{"compound": "Pt(111)/w-Al0.67Sc0.33N(0001)/Pt(111) capacitor in short circuit", "system": "8 cation monolayers, zigzag cation ordering, fcc Pt electrodes strained to the film's in-plane lattice, abrupt single-domain, electrode metal of the first plane at the top interface swapped for Al, P pointing from the bottom interface toward the top one", "method": "PBEsol on r2SCAN+rVV10 geometries", "remark": "not checked against measurements; an electrode reconstructed", "shift of the top interface's electron barrier from the unmodified interface's [eV]": -0.79}
{"compound": "wurtzite-phase Al0.67Sc0.33N (0001) layer between two grounded Ti-terminated TiN (111) contacts", "system": "8 cation planes thick, ordered alloy with zigzag chains of the minority cation, rock-salt TiN strained to the film, abrupt single-domain model, Nb replacing the metal in the electrode's first plane at the top interface, P pointing toward the top interface", "method": "TASK on r2SCAN+rVV10 geometries", "remark": "not checked against measurements; the electrode is strained by up to 5.6%", "shift of the top interface's electron barrier from the unmodified interface's [eV]": -0.14}
{"compound": "short-circuited TiN(111)/Pca2_1-Hf0.5Zr0.5O2(001)/TiN(111) heterostructure with each electrode terminated by its Ti plane", "system": "8 cation planes thick, ordered alloy, rock-salt TiN strained to the film, abrupt single-domain model, polarization relative to cubic fluorite, Mo in place of the metal of the electrode's first plane at the top interface, polarized toward the top interface", "method": "TASK on r2SCAN+rVV10 geometries", "remark": "not checked against measurements; the reference film became distorted at an interface", "shift of the top interface's electron barrier from the unmodified interface's [eV]": 1.80}
{"compound": "shorted metal-ferroelectric-metal structure of Pca2_1 Hf0.5Zr0.5O2(001) with W(110) as top and bottom electrodes", "system": "N = 8 cation planes, ordered solid solution, bcc W coherently strained to the film, abrupt single-domain slab, P measured from cubic Fm-3m fluorite, one monolayer of Ta in place of the top electrode's first plane, polarized toward the top interface", "method": "r2SCAN+rVV10", "remark": "not checked against measurements", "shift of the top interface's electron barrier from the unmodified interface's [eV]": -0.63}
{"compound": "a shorted capacitor of wurtzite Al0.67Sc0.33N (0001) between Mo(110) electrodes", "system": "8 cation planes thick, ordered alloy with zigzag chains of the rarer cation, bcc Mo strained to fit the film, abrupt single-domain model, with W in place of the metal of the electrode's first plane at its top interface, polarized toward the top interface", "method": "r2SCAN+rVV10", "remark": "not checked against measurements", "shift of the top interface's electron barrier from the unmodified interface's [eV]": 0.07}
{"compound": "shorted metal-ferroelectric-metal structure of Pca2_1 Hf0.5Zr0.5O2(001) with Mo(110) as top and bottom electrodes", "system": "film of 8 cation layers, cation-ordered alloy, lattice-matched bcc Mo, sharp interfaces and one domain, cubic fluorite as the P = 0 reference, first metal plane of the top electrode made of W, P down, away from the top interface", "method": "TASK on r2SCAN+rVV10 geometries", "remark": "not checked against measurements", "shift of the top interface's electron barrier from the unmodified interface's [eV]": -0.06}